formula  system  method  remark  result
amorphous Ga2O3 (a-Ga2O3)  Ga atom (bonded to 5 O; 2.82 Å from the defect) at an O vacancy (charge +2; the missing O was bonded to 3 Ga; nearest metals Ga at 1.7 Å, Ga at 2.1 Å, Ga at 2.8 Å, Ga at 3.1 Å and Ga at 3.6 Å)  LAK on r2SCAN geometries  such values missed their lab check; a learned potential made the glass; includes a lasting rearrangement of the glass; the sign means little, as η is near 1  ⁷¹Ga quadrupolar coupling constant C_Q 33.3 MHz
amorphous GaZnO_x (Ga/Zn = 2/1)  Ga atom (bonded to 5 O; to 4 O without the defect; 3.88 Å from the defect) at interstitial H (charge -1; as a hydroxyl; nearest metals Ga at 2.5 Å, Zn at 2.5 Å, Zn at 2.5 Å, Zn at 2.6 Å and Ga at 2.7 Å)  r2SCAN meta-GGA  such values missed their lab check; a learned potential made the glass; metals trap two of the electrons; includes a lasting rearrangement of the glass  ⁷¹Ga quadrupolar coupling constant C_Q 19.9 MHz; quadrupolar asymmetry parameter ηQ 0.69
amorphous GaZnO_x (Ga/Zn = 5/1)  Ga atom (bonded to 5 O; to 4 O without the defect; 3.50 Å from the defect) at an O vacancy holding one H (charge -1; as H on metal; the missing O was bonded to 2 Ga and 1 Zn; nearest metals Ga at 1.4 Å, Ga at 1.8 Å, Zn at 2.8 Å, Ga at 3.2 Å and Ga at 3.3 Å)  r2SCAN meta-GGA  such values missed their lab check; a learned potential made the glass; metals trap two of the electrons  ⁷¹Ga quadrupolar coupling constant C_Q 12.8 MHz; quadrupolar asymmetry parameter ηQ 0.23
amorphous InGaO_x (In/Ga = 1/5)  Ga atom (bonded to 4 O at 1.78 to 1.86 Å), defect-free, quenched sample 3  LAK on r2SCAN geometries  such values missed their lab check; a learned potential made the glass  ⁷¹Ga quadrupolar coupling constant C_Q -16.7 MHz
amorphous GaZnO_x (Ga/Zn = 1/2)  Ga atom (bonded to 4 O; 1.76 Å from the defect) at an O vacancy (charge +2; the missing O was bonded to 1 Ga and 3 Zn; nearest metals Ga at 1.8 Å, Zn at 2.2 Å, Zn at 2.3 Å, Zn at 2.3 Å and Zn at 3.1 Å)  HSE06 on r2SCAN geometries  such values missed their lab check; a learned potential made the glass  ⁷¹Ga quadrupolar coupling constant C_Q 23.3 MHz
amorphous InGaZnO_x (In/Ga/Zn molar ratio 2/3/1)  Ga atom (with a share of the trapped electrons; neighbours O at 1.86, 1.88 and 1.89 Å; nearest metal Zn at 2.45 Å; 1.65 Å from the defect) at an O vacancy (charge 0; the missing O was bonded to 2 In, 1 Ga and 1 Zn; nearest metals Zn at 1.6 Å, Ga at 1.7 Å, In at 2.4 Å, In at 2.6 Å and In at 3.5 Å)  r2SCAN meta-GGA  such values missed their lab check; a learned potential made the glass; the sign means little, as η is near 1  ⁷¹Ga quadrupolar coupling constant C_Q 5.6 MHz; quadrupolar asymmetry parameter ηQ 0.93